Within rev-vdW-DF2, the band of the bend of OH bonded to three Al (mixed with the Al-O stretch of O bonded to three Al and Hf; the 4th highest in wavenumber of 4 such; one mode per cell) at the reacting site after the step O-H* + HfCl4 → O-HfCl3* + HCl on hydroxylated α-Al2O3(1-102) surface with 4.1 terminal and 4.1 bridging OH groups per nm² (slab model with a cell area of 1.2 nm²) (remark: such values missed their lab check in r2SCAN+rVV10; the product may have lower forms; less sure, as it couples to atoms that were held) is found to have a harmonic wavenumber of 606 1/cm.
Within DFT (PBEsol), the band of the scissor of GeH2 bonded to Ge (mixed with the scissor of GeH2 bonded to two Ge; one mode per cell) at the reacting site after the step Ge2H6(g) → Ge2H5* + H* (at the two atoms of one dimer (bare Si and bare Ge)) on clean 2×1-reconstructed Si(001) surface (slab model with a cell area of 2.4 nm²) (remark: the product may have lower forms) is found to have a harmonic wavenumber of 798 1/cm.
The band of the rock of CH3 bonded to Hf (the higher in wavenumber of 2 such; one mode per cell) at the reacting site after the step O-H* + HfCp2Me2 → O-Hf(C5H5)2Me* + CH4 on α-cristobalite SiO2(101) with a single-silanol density of 4.9 nm⁻² (slab model with a cell area of 1.6 nm²) was studied in rev-vdW-DF2 (remark: such values missed their lab check in r2SCAN+rVV10; the product may have lower forms), where its harmonic wavenumber equals 723 1/cm.
A complex of substitutional carbon on the oxygen site and substitutional carbon on the oxygen site in ordered Hf0.5Zr0.5O2 (space group Pc, No. 7) (polar orthorhombic phase, Hf and Zr in alternate (001) planes, charge +4, at a 4-fold site of O, C1 symmetry, local vibrational mode: the highest of 4, shared by the defect's C and C) was studied in RPBE at r2SCAN's lattice (remark: its lab check passed, but had no case like this; the structure may be metastable in r2SCAN), where its harmonic wavenumber equals 1473 1/cm.